Simulation summary

compound	symmetry	case	functional	result
monoclinic Pt<sub>3</sub>CoSi<sub>4</sub>	P2<sub>1</sub>/m, monoclinic	-	DFT-PBE	density of states within about 0.4 eV of the Fermi level 0.250 states/eV per atom
SnSe<sub>2</sub>	-	2D sheet	DFT-PBEsol	ionization energy 5.98 eV
L12 Ag<sub>3</sub>Mg	-	-	PET-OMat-S (machine-learned potential)	longitudinal speed of sound in a polycrystal 3.688 km/s; transverse speed of sound in a polycrystal 1.797 km/s; elastic Debye temperature 229.6 K
monoclinic SnSi<sub>5</sub>C<sub>6</sub>	Cm, monoclinic	biaxially strained by +2.4% in the (001) plane	HSE06@PBE	computed smallest direct gap 2.049 eV
trigonal GaAlAsSb	P3m1, trigonal	-	MACE-MPA-0 (machine-learned potential)	volume 26.5 Å³/atom
orthorhombic AlB<sub>7</sub>N<sub>8</sub>	Imm2, orthorhombic	-	PBE+D3(BJ)	lattice constant a 2.577 Å; lattice constant b 25.95 Å; lattice constant c 4.531 Å; density 2.353 g/cm³; mean distance to the nearest neighbour 1.477 Å
tetragonal GaAl<sub>6</sub>Sb<sub>7</sub>	I-4m2, tetragonal	-	PET-OMat-S+D3(BJ) (machine-learned potential)	volume 29.1 Å³/atom
rhombohedral SnMgTe<sub>2</sub>	R-3m, rhombohedral	-	rSCAN	computed band gap 0.00 eV
monoclinic GeSi<sub>5</sub>N<sub>8</sub>	Pm, monoclinic	-2.4% biaxial strain in (001), no Poisson relaxation	SevenNet-0+D3(BJ) (machine-learned potential)	energy relative to the unstrained cell 21.57 meV/atom; mean in-plane stress, positive in tension -13.97 GPa
hexagonal Co<sub>2</sub>Pt<sub>2</sub>PbGe	P-6m2, hexagonal	-	MACE-MPA-0 (machine-learned potential)	lowest optical phonon at the zone centre (negative if imaginary) -41.25 cm⁻¹
trigonal MgCd<sub>5</sub>Se<sub>6</sub>	P3m1, trigonal	-	DFT-r2SCAN	volume 28.4 Å³/atom
monoclinic ScInGa<sub>2</sub>O<sub>6</sub>	Cm, monoclinic	-	MACE-MPA-0 (machine-learned potential)	lowest optical phonon at the zone centre (negative if imaginary) 80.26 cm⁻¹